First-principles data

HSE03 gives Lu₃PtRh₂ (P4/mmm) a calculated band gap of 0.00 eV.